Computed values

monoclinic ZnAs<sub>2</sub>, Pb substitutional on Zn (site 2 of 2), 1/8 substitution by MS1 → theoretical ε(lowest unoccupied) − ε(highest occupied) 0.103 eV
YCu<sub>4</sub>In (space group F-43m), Al substitutional on In, 1/4 substitution by HSE06 → theoretical ε(lowest unoccupied) − ε(highest occupied) 0.000 eV
CdHg<sub>5</sub>S<sub>2</sub>Te<sub>4</sub> (space group P3m1), Se substitutional on Te (site 3 of 4), 1/12 substitution by r²SCAN → theoretical ε(lowest unoccupied) − ε(highest occupied) 0.000 eV
MgCd<sub>5</sub>Te<sub>6</sub> (space group P-4m2), neutral Cd monovacancy (site 2 of 3), supercell of 24 atoms by LDA → theoretical ε(lowest unoccupied) − ε(highest occupied) 0.000 eV
Na<sub>3</sub>Mg<sub>2</sub>BiO<sub>6</sub> (space group C2/m), neutral Bi on the Mg site, supercell of 36 atoms by DD-r2SCANH → theoretical ε(lowest unoccupied) − ε(highest occupied) 2.256 eV, net spin magnetisation per cell 1 μB, highest spin moment of any atom 0.171 μB
chalcopyrite ZnGeAs2 (space group I-42d), P substituting for Zn, 1 in 16 by LDA → theoretical ε(lowest unoccupied) − ε(highest occupied) 0.000 eV
In5GaAs6 (space group P3m1) by r2SCAN+D3(BJ)-ATM → theoretical ε(lowest unoccupied) − ε(highest occupied) 0.052 eV
TiPdSi (space group Pnma), Mg substitutional on Ti, 1/8 substitution by HSE06 → theoretical ε(lowest unoccupied) − ε(highest occupied) 0.000 eV
In<sub>5</sub>GaP<sub>4</sub>Sb<sub>2</sub> (space group P3m1) by LDA → theoretical ε(lowest unoccupied) − ε(highest occupied) 0.000 eV
InAl<sub>4</sub>N<sub>2</sub>P<sub>3</sub> (space group R3m), As substitutional on P (site 2 of 3), with 8.33% arsenic by r²SCAN → theoretical ε(lowest unoccupied) − ε(highest occupied) 0.000 eV
RbCl2 (space group I4/mmm), S substituting for Cl (6-fold site), 1 in 20 by HSE06 → theoretical ε(lowest unoccupied) − ε(highest occupied) 1.288 eV, net spin magnetisation per cell 1 μB, highest spin moment of any atom 0.412 μB
InSiTe<sub>3</sub> (space group P-31m), Ru substitutional on Si, 1/6 substitution by rVV10 → theoretical ε(lowest unoccupied) − ε(highest occupied) 0.074 eV
TaCl<sub>4</sub> (space group C2/m) by LDA → theoretical ε(lowest unoccupied) − ε(highest occupied) 1.007 eV
SrMn<sub>2</sub>Sb<sub>2</sub> (space group P-3m1), Sn substitutional on Sb, 1/12 substitution by PBEsol → theoretical ε(lowest unoccupied) − ε(highest occupied) 0.000 eV
YScN<sub>2</sub> (space group R3m) by AM05 → theoretical ε(lowest unoccupied) − ε(highest occupied) 0.000 eV
CdAt3 (space group C2), Te substituting for At (site 1 of 4), 1 in 24 by HSE06 → theoretical ε(lowest unoccupied) − ε(highest occupied) 1.264 eV, net spin magnetisation per cell 1 μB, highest spin moment of any atom 0.585 μB
BaCaAu2Sb2 (space group P-3m1), neutral Ba vacancy, 24-atom cell by rMS-RPBEl → theoretical ε(lowest unoccupied) − ε(highest occupied) 0.000 eV
Pb3O4 (space group P42/mbc), P substituting for Pb (3-fold site), 1 in 12 by HSE06 → theoretical ε(lowest unoccupied) − ε(highest occupied) 0.000 eV
Mg<sub>2</sub>Cd<sub>2</sub>Zn<sub>3</sub>O<sub>7</sub> (space group R3m), neutral Cd monovacancy (site 2 of 2), supercell of 42 atoms by DD-RSH-CAM → theoretical ε(lowest unoccupied) − ε(highest occupied) 1.238 eV, net spin magnetisation per cell 2 μB, highest spin moment of any atom 0.837 μB
CdHgSSe (space group Cm) by vdW-DF-cx → theoretical ε(lowest unoccupied) − ε(highest occupied) 0.000 eV
Na<sub>2</sub>Li<sub>2</sub>RuO<sub>4</sub> (space group C2/m), Hg substitutional on Li, 1/6 substitution by HISS (remark: not the ground state) → theoretical ε(lowest unoccupied) − ε(highest occupied) 1.485 eV, net spin magnetisation per cell 5 μB, highest spin moment of any atom 1.348 μB
Sn<sub>4</sub>GeS<sub>4</sub>Se (space group Cm), neutral Sn monovacancy (site 1 of 4), supercell of 30 atoms by HSE06 → theoretical ε(lowest unoccupied) − ε(highest occupied) 0.000 eV
HfPdSi (space group Pnma), neutral interstitial H, supercell of 24 atoms by HSE06 → theoretical ε(lowest unoccupied) − ε(highest occupied) 0.000 eV
Ca3Ag3As2Sb (space group P31m) by HSE06 → theoretical ε(lowest unoccupied) − ε(highest occupied) 0.051 eV